Computed values

When TlCsF2 [C2/m, monoclinic] is calculated with HSE06, the formation energy is -2.2 eV/atom.
When the (100) surface of Pd2Ca2Sr [P4/mbm, tetragonal] (film 11.8 angstroms in thickness) is calculated with PBEsol, the surface energy σ is 0.7 J m-2.
We ran r2SCAN on VTi3O8 [Immm, orthorhombic] and found that its atomic volume is 10 Å³/atom.
We ran HSE06 on LaAg2Al2 [I4/mmm] (remark: doubtful: it includes the strain energy of another functional's geometry) and found that its formation energy is -0.4 eV/atom.
When a (11-20) film of YAu2In (about 9 Å thick (on the ordered crystal's own axes), with Cu for the outermost Au) is calculated with r2SCAN (remark: doubtful), the N(E) within ~0.2 eV of EF is 0.546 states/eV per atom.
We ran r2SCAN on Co6MnTi2As6 [R-3, rhombohedral] and found that its atomic volume is 15 Å³/atom.
We ran PBEsol on Si2AsNO [P2_1, monoclinic] and found that its median photon energy of the optical transitions is 5.393 eV.
When the point defect Va(Fe) (q = 0) in Co3FeSi4 [R3, rhombohedral] (32-atom supercell) is calculated with r2SCAN, the mean radial shift ⟨Δr⟩ of the defect's first neighbours (negative if inward) is -0.036 Å and the largest displacement magnitude among host-lattice atoms is 0.144 Å.
When InPd6La2 [P-3m1, trigonal] is calculated with PET-MAD-S 1.6 (machine-learned potential), the formation energy is -0.8 eV/atom.
We ran PBEsol on the (10-10) surface of Au5Ta [P-62m, hexagonal] (film 12.8 angstroms in thickness) and found that its surface energy σ is 1.5 J m-2.
When the point defect Te(Se) (q = 0) in a sheet of ordered WSe0.5Te1.5 (36-atom supercell) is calculated with r2SCAN (remark: doubtful), the work function Φ is 4.5 eV.
When the point defect Al(Si) (next to 2 Ni) in NiPt2HfSi4 [Pm, monoclinic] (sublattice concentration 1/16) is calculated with optB88-vdW, the N(E) within ~0.4 eV of EF is 0.367 states/eV per atom.